{"compound": "Ca-alloyed BaZrO3 perovskite with 6 Ca on the Ba sublattice per 8 formula units", "system": "one quasi-random cell, stress-free", "method": "r2SCAN+rVV10", "remark": "not checked against measurements; the perovskite cell's tilts and polarity may come from its cation order", "E − 0.25 E(perovskite BaZrO3) − 0.75 E(perovskite CaZrO3) [meV per formula unit]": 140.6}